Calculated properties

[r²SCAN] YPd4Cu (space group I4/mmm, tetragonal): shear modulus = 54 GPa, Young's modulus = 145 GPa
[r²SCAN+rVV10] Ag3NbSe4 (space group P-43m): shear modulus = 10 GPa, Young's modulus = 27 GPa